{"formula": "Mo₂RuNi", "sg": "P4/mmm, #123", "xc": "PBEsol", "bulk modulus B_0 [GPa]": 286}
{"formula": "Y₄Lu₂WO₁₂", "sg": "P1̄, #2", "xc": "PBEsol", "bulk modulus B_0 [GPa]": 155}
{"formula": "Ca₂RuPt₃", "sg": "R3̄m, #166", "xc": "PET-OMat-S (machine-learned potential)", "bulk modulus B_0 [GPa]": 129}
{"formula": "V₃Cu", "sg": "Cmmm, #65", "xc": "PBEsol", "bulk modulus B_0 [GPa]": 189}